1. Ga4AlSb5 (I-4): PET-OMAD-S (machine-learned potential) shear modulus (Hill average) 27.00 GPa, Young's modulus (Hill average) 68.33 GPa, elastic constant C11 78.66 GPa, elastic constant C12 30.24 GPa, elastic constant C13 36.75 GPa, elastic constant C33 72.50 GPa
2. YInGa2N4 (P3m1): PET-OMat-S (machine-learned potential) shear modulus (Hill average) 52.43 GPa, Young's modulus (Hill average) 138.1 GPa, elastic constant C11 210.9 GPa, elastic constant C12 79.63 GPa, elastic constant C13 78.09 GPa, elastic constant C33 242.1 GPa
3. ZnBiS2Cl (C2/m): SevenNet-l3i5 (machine-learned potential) shear modulus (Hill average) 16.20 GPa, Young's modulus (Hill average) 42.52 GPa, Poisson's ratio (Hill average) 0.313, longitudinal speed of sound in a polycrystal 3.259 km/s, transverse speed of sound in a polycrystal 1.701 km/s, elastic Debye temperature 201.7 K
4. Ti6CN5 (P-6m2): PBEsol shear modulus (Hill average) 98.37 GPa, Young's modulus (Hill average) 262.8 GPa, elastic constant C11 497.8 GPa, elastic constant C12 159.6 GPa, elastic constant C13 90.94 GPa, elastic constant C33 734.0 GPa
5. LiYRhAs (F-43m): PET-MAD-S 1.6 (machine-learned potential) shear modulus (Hill average) 20.33 GPa, Young's modulus (Hill average) 57.19 GPa, elastic constant C11 113.0 GPa, elastic constant C12 96.97 GPa, elastic constant C44 37.13 GPa, Poisson's ratio (Hill average) 0.407
6. Li2BiAsO6 (C2): SevenNet-0 (machine-learned potential) shear modulus (Hill average) 29.06 GPa, Young's modulus (Hill average) 77.16 GPa, highest zone-centre vibration of the computed cell 615.9 cm⁻¹, Poisson's ratio (Hill average) 0.328, longitudinal speed of sound in a polycrystal 4.558 km/s, transverse speed of sound in a polycrystal 2.308 km/s
7. ZnInAsTe (R3m): PET-OMAD-S (machine-learned potential) shear modulus (Hill average) 23.42 GPa, Young's modulus (Hill average) 60.74 GPa, elastic constant C11 87.95 GPa, elastic constant C12 33.92 GPa, elastic constant C13 27.65 GPa, elastic constant C33 94.32 GPa
8. HfMnRuRh (F-43m): PET-OMat-S (machine-learned potential) shear modulus (Hill average) 75.83 GPa, Young's modulus (Hill average) 198.4 GPa, elastic constant C11 246.1 GPa, elastic constant C12 135.9 GPa, elastic constant C44 93.88 GPa, Poisson's ratio (Hill average) 0.308
9. In2Al5Sb4As3 (R3m): MACE-MPA-0 (machine-learned potential) shear modulus (Hill average) 23.73 GPa, Young's modulus (Hill average) 61.88 GPa, elastic constant C11 89.88 GPa, elastic constant C12 36.17 GPa, elastic constant C13 31.50 GPa, elastic constant C33 95.95 GPa
10. SnGeSTe (R3m): MACE-MPA-0 (machine-learned potential) shear modulus (Hill average) 14.55 GPa, Young's modulus (Hill average) 38.30 GPa, elastic constant C11 66.63 GPa, elastic constant C12 24.27 GPa, elastic constant C13 25.73 GPa, elastic constant C33 38.87 GPa
11. Al2Si2SO5 (Cm): PBEsol shear modulus (Hill average) 76.20 GPa, Young's modulus (Hill average) 192.3 GPa, highest zone-centre vibration of the computed cell 871.3 cm⁻¹, energy of mixing from AlSiO3 and AlSiS3 in the P-31m structure 63.94 meV/atom, Poisson's ratio (Hill average) 0.262, longitudinal speed of sound in a polycrystal 8.688 km/s
12. HfPtZn4 (P6/mmm): MACE-MPA-0 (machine-learned potential) shear modulus (Hill average) 46.35 GPa, Young's modulus (Hill average) 123.9 GPa, elastic constant C11 214.4 GPa, elastic constant C12 92.06 GPa, elastic constant C13 84.97 GPa, elastic constant C33 186.0 GPa